| compound | symmetry | case | functional | remark | result |
|---|---|---|---|---|---|
| A15 Ti₃Ir | - | Mo_Ir center, sublattice concentration 1/8 | DFT-r2SCAN | - | unit-cell edge length a 5.007 angstrom; mean distance between the dopant and its 12 nearest neighbours 2.831 angstrom; lattice volume change on a per-atom basis 0.664 % |
| Mg₉In₂Sn | P4/mmm, tetragonal | Ag_Mg center (site 1 of 4), sublattice concentration 1/36 | DFT-r2SCAN | doubtful: the k-mesh, or the interpolation on it, may be too coarse | unit-cell edge length a 4.454 angstrom; c lattice constant 13.35 angstrom |
| Zn₈NiP₁₅ | P1, triclinic | - | DFT-r2SCAN | - | unit-cell edge length a 7.229 angstrom; lattice parameter b 7.560 angstrom; c lattice constant 8.841 angstrom |
| Ca₆PtO₈ | Fm-3m, cubic | S_O center (6-fold site), sublattice concentration 1/32 | DFT-PBEsol | - | unit-cell edge length a 9.487 angstrom; mean distance between the dopant and its 6 nearest neighbours 2.521 angstrom; lattice volume change on a per-atom basis 2.460 % |
| V₄MoPt₅ | P4/mmm, tetragonal | - | DFT-r2SCAN | - | unit-cell edge length a 2.688 angstrom; c lattice constant 19.69 angstrom |
| RbKCuAs | P2₁/m, monoclinic | Ca_Rb center, sublattice concentration 1/8 | DFT-r2SCAN | - | unit-cell edge length a 6.065 angstrom; lattice parameter b 5.820 angstrom; c lattice constant 6.758 angstrom; mean distance between the dopant and its 14 nearest neighbours 3.588 angstrom; lattice volume change on a per-atom basis -1.800 % |
| B2 IrAl | Pm-3m | Li substituting for Ir, 1 in 16 | DFT-r2SCAN | - | unit-cell edge length a 2.990 angstrom; mean distance between the dopant and its 8 nearest neighbours 2.551 angstrom; lattice volume change on a per-atom basis -0.306 % |
| Al₂AsSb | Fdd2, orthorhombic | - | DFT-HSE06 | - | unit-cell edge length a 8.380 angstrom; lattice parameter b 8.381 angstrom; c lattice constant 11.80 angstrom; crystal density 4.016 g/cm³; average nearest-neighbor distance 2.521 angstrom; average distance between As and its 4 nearest neighbours 2.477 angstrom |
| ScCuSe₂ | P2/m, monoclinic | Br_Se center (next to 2 Cu and 3 Sc), 25% Br doping | DFT-PBEsol | - | unit-cell edge length a 7.005 angstrom; lattice parameter b 3.832 angstrom; c lattice constant 6.626 angstrom; mean distance between the dopant and its 5 nearest neighbours 2.947 angstrom; lattice volume change on a per-atom basis 5.384 % |
| Sr₂MoO₅ | C2/m, monoclinic | Ta_Mo center, sublattice concentration 1/4 | DFT-r2SCAN | - | unit-cell edge length a 12.69 angstrom; lattice parameter b 6.195 angstrom; c lattice constant 7.156 angstrom; mean distance between the dopant and its 4 nearest neighbours 1.856 angstrom; lattice volume change on a per-atom basis -0.344 % |
| CaLaPd5As2 | P4/mmm | - | DFT-r2SCAN | - | unit-cell edge length a 4.337 angstrom; c lattice constant 8.842 angstrom |
| CaV2O6 | C2/m | Se substituting for O (site 1 of 3), 1 in 36 | DFT-r2SCAN | - | unit-cell edge length a 10.46 angstrom; lattice parameter b 3.626 angstrom; c lattice constant 7.177 angstrom; average distance from the dopant site to its nearest neighbor 2.189 angstrom; lattice volume change on a per-atom basis 3.623 % |
| Mo3S4 | R-3 | Mn substituting for Mo, 1 in 12 | DFT-r2SCAN | - | unit-cell edge length a 9.290 angstrom; c lattice constant 10.83 angstrom; mean distance between the dopant and its 10 nearest neighbours 2.559 angstrom; lattice volume change on a per-atom basis -0.401 % |
| Sr3V2O5H2 | Immm | N substituting for O (site 1 of 3), 20% N | DFT-r2SCAN | not the ground state | unit-cell edge length a 3.662 angstrom; lattice parameter b 3.935 angstrom; c lattice constant 20.41 angstrom; mean distance between the dopant and its 2 nearest neighbours 1.865 angstrom; lattice volume change on a per-atom basis -0.446 % |
| Ca₂SnO₄ | Pbam, orthorhombic | Y_Ca center, sublattice concentration 1/8 | DFT-r2SCAN | - | unit-cell edge length a 5.754 angstrom; lattice parameter b 9.701 angstrom; c lattice constant 3.304 angstrom; mean distance between the dopant and its 7 nearest neighbours 2.372 angstrom; lattice volume change on a per-atom basis 1.177 % |
| K2NaInSb2 | Cmce | Pb substituting for In, 1 in 4 | DFT-r2SCAN | - | unit-cell edge length a 14.22 angstrom; lattice parameter b 16.55 angstrom; c lattice constant 7.071 angstrom; mean distance between the dopant and its 4 nearest neighbours 3.098 angstrom; lattice volume change on a per-atom basis 1.822 % |